DFT results

Crystal & Case & Theory & Ge-F distance at the transition state (a bond that the reaction forms) [Å] & Ge-H distance at the transition state (a bond that the reaction forms) [Å] & Scissile F–H bond length in the transition structure [angstrom] & TS bond distance of the Ge–Ge bond cleaved in the reaction [angstrom] & TS imaginary frequency (lower bound) [1/cm] \\
\hline
hydrogen-terminated germanium (110) with one Ge-H bond per top-layer atom & etch step (*Ge)(*GeH)GeF2 + HF(g) → (*GeH)GeF3 + *GeH (HF breaking the Ge-Ge back bond; once the site has reacted with 1 HF), computational cell spanning 1.36 nm² in the surface plane & r2SCAN+rVV10 & 2.05 & 1.97 & 1.05 & 3.29 & 229 \\